Simulation summary

r2SCAN meta-GGA run on tetragonal PbTiO3 (P4mm) (remark: doubtful: it includes the strain energy of another functional's geometry) finished: relative total energy (I4/m phase taken as zero) = -1.67 meV/atom